Computed values

Formula; System; Theory; Remark; Result
dissociation of Ni(cyclo[C(CHCH3)CHCHCHCH])* into Ni* and cyclo[C(CHCH3)CHCHCHCH]* on the Si-terminated NiSi2(111) surface; -; harmonic transition-state theory on r2SCAN+rVV10//rev-vdW-DF2; the same calculation in rev-vdW-DF2 missed its lab check on barriers; log10 of the backward rate constant in s⁻¹ (300 °C, per site at unit coverages) 12.3
reaction TiCpCl3* + SiH3* → TiCpCl2* + SiH3Cl* on Si-terminated C54-TiSi2(111); -; harmonic transition-state theory on rev-vdW-DF2; "this method missed its lab check on barriers; a pose with a barely broken bond is lower; only an estimate, as no saddle converged"; log10 of the backward rate constant in s⁻¹ (300 °C, per site at unit coverages) 7.8
bond-breaking step SiH4* → SiH3* + hydrogen adatom on molybdenum (110) with a preadsorbed (CH3)3CN density of 2.9 nm⁻²; slab cell with a surface area of 1.75 nm²; harmonic transition-state theory on rev-vdW-DF2; "this method missed its lab check on clean surfaces' barriers; an adsorbed state may be short-lived"; log10 of the backward rate constant in s⁻¹ (300 °C, per site at unit coverages) 7.4
surface dissociation step SiI2CH2CHCH2* + * → SiICH2CHCH2* + I* on Ni/Si-terminated NiSi(111); -; harmonic transition-state theory on r2SCAN+rVV10//rev-vdW-DF2; "the same calculation in rev-vdW-DF2 missed its lab check on barriers; the surface itself rearranges"; log10 of the backward rate constant in s⁻¹ (300 °C, per site at unit coverages) 6.0
Rh(CH2CHCH2)3(a) → Rh(CH2CHCH2)2(a) + CH2CHCH2(a), RhAl(110), Al/Rh termination; -; harmonic transition-state theory on RPBE//rev-vdW-DF2; only an estimate, as no saddle converged; "log10 of the backward rate constant in s⁻¹ (300 °C, per site at unit coverages) -7.0; log10 of the reaction probability per collision from the gas (300 °C) -15.4"
surface reaction Ti(NH)Br3(ads) → Ti(HBr)NBr2(ads) on TiN(100) with N/Ti termination; -; harmonic transition-state theory on RPBE//rev-vdW-DF2; a bond is so stretched that an adsorbate may be little more than its pieces; log10 of the backward rate constant in s⁻¹ (300 °C) 13.1
the reaction MoO2Cl2* + SiI3* → MoO2Cl* + SiClI3* on Si-terminated tetragonal MoSi2(112); -; harmonic transition-state theory on rev-vdW-DF2; "this method missed its lab check on barriers; the surface itself rearranges; an adsorbate has partly split; close to its periodic image, so may depend on the cell's size; only an estimate, as no saddle converged"; log10 of the backward rate constant in s⁻¹ (300 °C, per site at unit coverages) -4.2
the reaction SiICH2CHCH2* → CH2CHCH2* + SiI* on Ni-terminated δ-Ni2Si(100) (axes b < a < c); -; harmonic transition-state theory on rev-vdW-DF2; "this method missed its lab check on barriers; a bond is so stretched that an adsorbate may be little more than its pieces; the saddle has no imaginary mode on a rigid slab; an earlier saddle may be higher"; log10 of the backward rate constant in s⁻¹ (300 °C, per site at unit coverages) 6.9